Calculated properties

| crystal | symmetry | theory | remark | energy of mixing from FrTl2Cl3 and FrIn2Cl3 in the I4/mmm structure [meV/atom] |
|---|---|---|---|---|
| In3TlFr2Cl6 | Amm2, No. 38 | optB88-vdW | doubtful: it includes the strain energy of another functional's geometry | -1.876 |
| InTl3Fr2Cl6 | Amm2, No. 38 | optB88-vdW | doubtful: it includes the strain energy of another functional's geometry | 1.198 |